Simulation summary

Crystal, Functional, Remark, Log10 of the desorption rate constant in s⁻¹ (200 °C), Log10 of the desorption rate constant in s⁻¹ (300 °C), Log10 of the desorption rate constant in s⁻¹ (400 °C)
atomic F adsorbed on Al/Co-terminated CoAl(110), detailed balance with unit sticking on r2SCAN+rVV10//rev-vdW-DF2, the same calculation in rev-vdW-DF2 missed its lab check on binding energies; the slab's lower magnetic state isn't used, -34.9, -26.3, -20.3
Si₂H₆* on Si-terminated NiSi₂(111), detailed balance with unit sticking on optB88-vdW//rev-vdW-DF2, the same calculation in rev-vdW-DF2 missed its lab check on binding energies, 11.0, 11.6, 12.0